DFT results

r2SCAN meta-GGA predicts that rhombohedral P3SSc8Te4 (space group No. 166) has an unscreened Drude plasma energy of 3.16 eV, a smallest principal value of unscreened ħω_p of 1.89 eV, a lowest-energy plasmon of 17.40 eV, a solar-weighted absorptance of an optically thick sample of 59 %, a VLT (10 nm film) of 46 % and an energy width ΔE of the hyperbolic window of 0.48 eV.

r²SCAN+rVV10 gives monoclinic C6H16Cl2GeN8 (space group No. 15) an electron effective mass along the b axis of 2.9 m₀, a conduction-band effective mass along a of 6.4 m₀ and an out-of-plane (⊥ ab) electron effective mass m* of 26 m₀.

r²SCAN+rVV10 predicts that cubic Br6Fr2Ru (space group No. 225) has an electron band mass of 9.10 m₀.

r2SCAN meta-GGA gives monoclinic Ge2Rh (space group No. 12) a bulk modulus of 140 GPa.

r²SCAN+rVV10 predicts that C12H16CaCl2N4O4 (space group C2/c) has a number of 1s electrons per hydrogen atom in filled states of 0.6, an occupied H 1s band centre relative to the VBM of -5.72 eV, a number of 3p electrons per chlorine atom in filled states of 5.7 and an occupied Cl 3p band centre relative to the VBM of -0.68 eV.

r2SCAN meta-GGA predicts that tetragonal AlGa2Hf (space group No. 119) has an average interband ε₂ between 800 and 2500 nm of 13.

r²SCAN shifted to the HSE06 gap gives monoclinic InLi4O6Ta (space group No. 5) a long-wavelength index of refraction of 1.91, an ε_inf of 3.64, a real refractive index (589 nm) of 1.94, an optical anisotropy Δn in the long-wavelength limit of 0.058, a birefringence (λ = 589 nm) of 0.064 and an Abbe number Vd of 38.

r²SCAN+rVV10 predicts that triclinic C13H7ClF3NO2S (space group No. 2) has a hole effective mass at 7° from the a axis of 6.4 m₀ and a hole mass 12° off the (010) normal of 8.6 m₀.

r2SCAN meta-GGA predicts that LaAg3In2 (space group C2/m) has an ε1 at 633 nm of -9.1 and an imaginary permittivity ε″ at 633 nm of 22.

r2SCAN meta-GGA predicts that monoclinic Na2P2S6 (space group No. 11) has a bulk modulus of 13 GPa.

r2SCAN meta-GGA gives tetragonal FePd6Sb (space group No. 123) a C11 of 232 GPa, a C12 of 145 GPa, a C13 of 147 GPa, a C33 of 222 GPa, a C44 of 75.9 GPa and a C66 of 70.8 GPa.

r2SCAN meta-GGA predicts that orthorhombic Mo5Ta6W (space group No. 71) has a Fermi-level DOS including spin-orbit effects of 0.64 per eV per atom.